{"formula": "Si", "case": "Ge interstitial (Ge_i), charge +1, spin 1/2, about C3v symmetry, nucleus: Si with 4 Si at 2.34 to 2.49 Å and 1 Ge at 2.46 Å, 2.46 Å from the atom with the most spin, mean of 3 alike", "xc": "hybrid DFT (HSE06)", "remark": "this charge is never the stable one; probably depends on the cell's size; the isotropic part lacks core polarization", "isotropic part of the ²⁹Si hyperfine tensor [MHz]": -32.4, "²⁹Si dipolar hyperfine coupling T (A∥ = a_iso + 2T) [MHz]": -2.61}